With r²SCAN+rVV10, we obtain for the reaction [C6H6N]* + Ru(tmm)(CO)3 → [C6H6N]Ru(tmm)(CO)2* + CO (Ru(tmm)(CO)3 = tricarbonyl(trimethylenemethane)ruthenium) at a full inhibitor layer of aniline (bound by aniline → C6H6N* + H*; 1.7 per nm²) on bare amorphous HfO2 (1.19 nm² cell) (remark: not checked against measurements; one patch of a glass that a learned potential made) an adsorbed-product state energy with respect to the isolated reactants of 1.07 eV and an overall energy change of reaction from isolated reactants to isolated products of 1.02 eV.
Calculations on the reaction HfCp(NMe2)3 → Hf(C5H5)(NMe2)2* + NMe2* (opening one of the surface's Si-O bonds; HfCp(NMe2)3 = (cyclopentadienyl)tris(dimethylamido)hafnium) on (101) face of α-cristobalite (SiO2) bearing 4.9 silicon–hydrogen bonds per square nanometer (1.63 nm² cell) with HSE06-D3(BJ)//r²SCAN+rVV10 (remark: r2SCAN+rVV10 missed its lab check on barriers; a lower path may exist) yield a reaction barrier from the adsorbed state of 2.88 eV and a transition-state energy relative to the separated reactants of 2.12 eV.
With transition-state theory on r²SCAN+rVV10, we obtain for dimethylbis(methylcyclopentadienyl)hafnium adsorbed on a full inhibitor layer of (dimethylamino)trimethylsilane (bound by SiMe3(NMe2) → SiC5H14N* + ½ H2; 2.0 per nm²), less one molecule per cell, on bare W(110) (1.48 nm² cell, gas at 10 Pa) (remark: not checked against measurements; with estimated vibrations) a lg θeq for molecular adsorption at 250 °C, with no reactions considered of 0.0.
With optB88-vdW//r²SCAN+rVV10, we obtain for tricarbonyl(2,3-dimethylbutadiene)ruthenium adsorbed on TiN(111) capped with a complete NH layer in place of the next N layer (0.93 nm² cell) (remark: not checked against measurements) an energy of molecular adsorption, with negative values meaning bound of -0.77 eV.
With optB88-vdW//r²SCAN+rVV10, we obtain for the reaction Hf(NMe2)4 → C8H23HfN4* + H* (by C-H scission; Hf(NMe2)4 = tetrakis(dimethylamido)hafnium) at a full inhibitor layer of p-toluidine (bound by toluidine → C7H8N* + ½ H2; 1.9 per nm²) on bare Ru(0001) (1.57 nm² cell) (remark: not checked against measurements) an adsorbed-product state energy with respect to the isolated reactants of -0.02 eV.
With transition-state theory on rev-vdW-DF2//r²SCAN+rVV10, we obtain for the reaction [C4H9S]* + Hf(NMe2)4 → NMe2* + [C4H9S]Hf(NMe2)3* (Hf(NMe2)4 = tetrakis(dimethylamido)hafnium) at a full inhibitor layer of butanethiol (bound by BuSH → C4H9S* + ½ H2; 5.9 per nm²) on clean Cu(100) (1.01 nm² cell, gas at 10 Pa) (remark: not checked against measurements; a higher saddle may lie on the way; a surface atom is drawn up, over an unknown barrier; an inhibitor lifts off the surface, over an unknown barrier; from a constrained structure, not a true saddle; includes a rearrangement of the surface; the top may be a constrained point on the way into the layer; with estimated vibrations) an Arrhenius activation energy Ea with the adsorbed state as initial state, T = 250 °C of 2.53 eV, a log10 of the surface reaction rate constant relative to the adsorbed state, k in s⁻¹, T = 250 °C of -14.5 and a log10 of the forward turnover frequency in s⁻¹ at 250 °C, neglecting the reverse reaction of -24.7.